## BaCrRuH6 in Cc, #9
r2SCAN meta-GGA results
rigidity modulus: 27 GPa
elastic modulus (E): 70 GPa

## Zn2BeO3 in Cc, #9
r2SCAN meta-GGA results
average volume per atom: 10 Å³/atom